bare Ir(111) surface, ordered monolayer of the phosphonic acid C18H39O3P (R-PO(OH)2 → RPO3H* + ½ H2, R = octadecyl), 2-molecule cell, 4.49 molecules/nm² by optB88-vdW on rev-vdW-DF2 geometries (remark: not checked against measurements; noisy by about 0.05 eV) → work function of the bare surface 5.77 eV